barium zirconium oxide (Ba2Zr3O8) in No. 12 | DFT-r2SCAN | highest phonon frequency 662 cm-1 | mean phonon frequency 314 cm-1 | Debye temperature of the mean phonon frequency 603 K | widest phonon gap 0 cm-1 | zero point energy 58.5 meV/atom | isochoric specific heat at 298 K 0.385 J/(g K)